DFT results

When Fe$_2$PrGeC(112) surface (Cmcm) is calculated with r2SCAN, the WF is 3.7 eV. When Sb$_2$AsSe$_2$ (C2/m) is calculated with r2SCAN, the net magnetic moment μ is 0.0 μ_B/atom. We ran r2SCAN+rVV10 on WGeAs (C2/m) and found that its atomic volume is 17 Å3/atom. We ran r2SCAN+rVV10 on the (010) surface of Li2BeSiO4 (Pc) and found that its electron affinity E$_{ea}$ calculated with a semilocal XC functional is 0.19 eV and its IE (semilocal DFT) is 7.08 eV. We ran HSE06 on minrecordite CaZnC$_2$O$_6$ and found that its calculated bandgap energy is 6.2 eV. When a BaNiO2(131) slab (Cmcm, No. 63) (no spin) is calculated with r2SCAN+U, the surface energy γ is 1.1 J m-2. When interstitial H (H$_{\mathrm{i}}$) in ordered Hg$_{0.5}$Cd$_{0.5}$Se$_{0.5}$S$_{0.5}$ (R3m) is calculated with a hydrogen-like model (on r2SCAN's band mass) (remark: a hydrogen-like estimate), the E$_C$ − E$_D$ (HSE06) is 0.00 eV and the ionisation energy of the defect's deepest level with respect to the nearer band edge (HSE06) is 0.00 eV. We ran r2SCAN on Ir32In15AlB32 (C2/m) and found that its net magnetic moment μ is 0.0 μ_B/atom.